First-principles data

DFT-HSE06 predicts that SmSbO4 in P21/c has an electronic permittivity of 3.91, a refractive index of 1.98, a birefringence of 0.054, a reflectance below the gap of 0.108 and an electronic polarisability of 9.16 Å³ per formula unit.
DFT-r2SCAN predicts that Pt2GaCrO8 in Cmmm (at 300 K) (remark: metallic, and in good metals electrons carry most of the heat; the lattice part leaves out scattering by electrons, so may be too high) has a lattice thermal conductivity within one 100 nm grain (a) of 13 W/(m K), a lattice thermal conductivity within one 100 nm grain (b) of 11 W/(m K) and a lattice thermal conductivity within one 100 nm grain (c) of 27 W/(m K).
DFT-r2SCAN predicts that Cu₆GeWS₈ in P6₃mc, #186 has a mean on site force constant (Cu) of 79 N/m, a mean on site force constant (Ge) of 225 N/m, a mean on site force constant (W) of 478 N/m and a mean on site force constant (S) of 167 N/m.
DFT-r2SCAN predicts that K₂PdH₄ in I4/mmm, #139 (calculated at 300 K) has a frequency below which heat is carried (50%) of 52 cm-1 and a frequency below which heat is carried (90%) of 105 cm-1.
HSE06 + spin-orbit coupling predicts that conduction electrons in Mg₂TeS in R3m, #160 has a Seebeck coefficient at 300 K (doping 1e+18 per cm³) of -317 μV/K, a Seebeck coefficient at 300 K (doping 1e+19 per cm³) of -138 μV/K and a Seebeck coefficient at 300 K (doping 1e+20 per cm³) of -37 μV/K.
r²SCAN + spin-orbit coupling gives conduction electrons in YNbRh₂Sb₂ in Pmn2₁, #31 (remark: The undoped crystal's own electrons and holes change the coefficient by 10 μV/K or more up to 10¹⁸ per cm³ at 600 K and up to 10¹⁹ at 900 K, and the second set's often at heavier doping and lower temperature too. Those values hang on the gap, and on giving electrons and holes the same relaxation time. HSE06 gives these bands a gap of 1.07 eV) a Seebeck coefficient at 300 K (doping 1e+18 per cm³) of -510 μV/K, a Seebeck coefficient at 300 K (doping 1e+19 per cm³) of -318 μV/K, a Seebeck coefficient at 300 K (doping 1e+20 per cm³) of -156 μV/K and a Seebeck coefficient at 300 K (doping 1e+21 per cm³) of -43 μV/K.
r²SCAN + spin-orbit coupling predicts that valence-band holes in Pb₃GeO₅ in P2₁, #4 has a Seebeck coefficient at 900 K (doping 1e+18 per cm³) of 748 μV/K, a Seebeck coefficient at 900 K (doping 1e+19 per cm³) of 550 μV/K, a Seebeck coefficient at 900 K (doping 1e+20 per cm³) of 353 μV/K and a Seebeck coefficient at 900 K (doping 1e+21 per cm³) of 166 μV/K.
DFT-HSE06 gives RbBaPS₄ in Pnma, #62 an electronic permittivity of 3.82, a refractive index of 1.95, a birefringence of 0.052, a reflectance below the gap of 0.104 and an electronic polarisability of 22.3 Å³ per formula unit.
DFT-r2SCAN predicts that NaSmTe₂ in R3̄m, #166 has a band edge's slope at 300 K (valence edge at a fixed lattice) of 0.17 meV/K, a band edge's zero point shift (valence edge at a fixed lattice) of 36 meV and a band edge's shift at 300 K (valence edge at a fixed lattice) of 73 meV.
DFT-r2SCAN predicts that Zr3Al in Pm-3m has a superconducting gap of 0.10 meV, a London penetration depth of 63 nm, a coherence length of 580 nm, a Sommerfeld coefficient with phonon enhancement of 9.1 mJ/(K² mol of formula units), a states of both spins at Fermi level of 0.67 per eV per atom and a plasma energy of 3.7 eV.
r²SCAN+rVV10 gives MgSc₂Te₄ in Fd3̄m, #227 a mean on site force constant (Mg) of 78 N/m, a mean on site force constant (Sc) of 96 N/m and a mean on site force constant (Te) of 91 N/m.
DFT-PBEsol predicts that cubic perovskite SrFeO3 in Pm-3m has a current weighted mean free path at 300 K of 8.5 nm and a currents spin polarisation towards the majority of 16 %.
DFT-r2SCAN gives Ca8N4S in F-43m (remark: signs depend on the cell's orientation) a second-harmonic coefficient (d14) of -23.9 pm/V.
DFT-r2SCAN gives KZr2(PO4)3 in R-3c a vibrational free energy (50 K) of 87 meV/atom, a vibrational free energy (100 K) of 85 meV/atom, a vibrational free energy (200 K) of 76 meV/atom, a vibrational free energy (298 K) of 60 meV/atom, a vibrational free energy (600 K) of -22 meV/atom and a vibrational free energy (1000 K) of -181 meV/atom.
DFT-r2SCAN gives Sr₂Ca₂BiSbO in I4mm, #107 (remark: signs depend on the cell's orientation) a second-harmonic coefficient (d33) of 2.94 pm/V and a second-harmonic coefficient (d31) of 0.44 pm/V.
r²SCAN + spin-orbit coupling predicts that electrons in Se2S in P21 has a Seebeck coefficient at 300 K (doping 1e+18 per cm³) of -580 μV/K, a Seebeck coefficient at 300 K (doping 1e+19 per cm³) of -385 μV/K, a Seebeck coefficient at 300 K (doping 1e+20 per cm³) of -214 μV/K and a Seebeck coefficient at 300 K (doping 1e+21 per cm³) of -85 μV/K.